Simulation summary

Formula & Space group & Case & Theory & Electron work function [eV] \\
\hline
CoSi$_3$P$_3$ & Cm, monoclinic & (010) surface, non-spin-polarized & r2SCAN meta-GGA & 4.99 \\
ThCoGa & C2/m, monoclinic & (001) surface, non-spin-polarized & r2SCAN meta-GGA & 2.73 \\
CoSi$_4$ & I4/mmm, tetragonal & (112) surface, non-spin-polarized & r2SCAN meta-GGA & 4.76 \\
Er$_2$RhSi$_3$ & Fddd, orthorhombic & (001) surface & r2SCAN+rVV10 & 2.46 \\
Ni$_6$PdSi & P4/mmm, tetragonal & (113) surface & r2SCAN meta-GGA & 4.79 \\
AcSn$_3$ & I4/mmm, tetragonal & (001) surface & r2SCAN meta-GGA & 4.32 \\
B$_5$CN$_4$ & Pmma, orthorhombic & (011) surface & DFT (PBEsol) & 5.13 \\
GeAs (germanium arsenide) & R-3m, rhombohedral & (0001) surface & r2SCAN meta-GGA & 5.15 \\
Zr5Ta4C5N4 & R-3m & (01-18) surface & r2SCAN meta-GGA & 3.65 \\
TiCuGe & Pnma, orthorhombic & (210) surface & r2SCAN meta-GGA & 4.56 \\
Ti$_6$Ru$_3$ZnAl$_2$ & I4/mmm, tetragonal & (105) surface & r2SCAN meta-GGA & 3.75 \\
Nb$_4$WReB$_4$ & P4/m, tetragonal & (201) surface & r2SCAN meta-GGA & 4.51 \\
Ca2ScO3 & Immm & (010) surface & r2SCAN meta-GGA & 3.03 \\
BeSi$_2$B$_2$ & P6$_3$mc, hexagonal & (10-10) surface & r2SCAN meta-GGA & 4.67 \\
CaCo$_2$Pt$_2$ & I4/mmm, tetragonal & (110) surface & r2SCAN meta-GGA & 3.98 \\
Nb$_2$N$_3$ & Pnma, orthorhombic & (100) surface & DFT-LDA & 5.36 \\
ZrW$_4$Al & P4/nmm, tetragonal & (001) surface & r2SCAN meta-GGA & 3.37 \\
Zr$_3$N & R-3c, rhombohedral & (11-26) surface & r2SCAN meta-GGA & 3.15 \\
BaLaS2 & R-3m & (10-17) surface & r2SCAN meta-GGA & 2.41 \\
CsY$_3$Te$_4$ & R-3m, rhombohedral & (0001) surface & r2SCAN+rVV10 & 1.77 \\
Zr$_5$CN$_4$ & I4/m, tetragonal & (001) surface & r2SCAN meta-GGA & 2.30 \\
LaCuBi2 & P4/nmm & (112) surface & r2SCAN+rVV10 & 4.03 \\
Y$_2$Ni$_4$Ga$_3$ & Cmce, orthorhombic & (130) surface, non-spin-polarized & r2SCAN meta-GGA & 3.76 \\
Co$_2$Ni & Immm, orthorhombic & (031) surface & r2SCAN meta-GGA & 5.05 \\
Ti$_2$BN & P6$_3$/mmc, hexagonal & (0001) surface & r2SCAN meta-GGA & 4.82 \\
Ti$_5$N$_4$ & I4/m, tetragonal & (001) surface & DFT (PBEsol) & 3.06 \\
HfW2N4 & Pnnm & (011) surface & r2SCAN meta-GGA & 3.93 \\
Mo$_2$GaN & Cmcm, orthorhombic & (010) surface & r2SCAN meta-GGA & 4.46 \\
Ta$_3$MoNi$_2$ & Fmm2, orthorhombic & (100) surface, non-spin-polarized & r2SCAN meta-GGA & 4.30 \\
La2PtGe & P21/m & (100) surface & r2SCAN meta-GGA & 2.56 \\
KMgMnAs2 & I-4m2 & (001) surface & r2SCAN meta-GGA & 2.40 \\
NiPb & P4/nmm, tetragonal & (001) surface, non-spin-polarized & r2SCAN meta-GGA & 4.01 \\